Crystal  Space group  System  Theory  Remark  Result
CdHgSeTe  P3m1  -3% biaxial strain in the (0001) plane, other dimensions held  GGA-PBE  -  energy relative to the unstrained cell 18.03 meV/atom; mean in-plane stress, positive in tension -2.970 GPa
TbN  Fm-3m  -  GGA-PBE  -  calculated band gap 0.00 eV
C2InNb  P6_3mc  -  GGA-PBE  -  volume 15.6 Å³/atom
Nb3MoS7Se  P3m1  +1.5% biaxial strain in the (0001) plane, other dimensions held  LDA  doubtful  density of states within about 0.4 eV of the Fermi level 0.544 states/eV per atom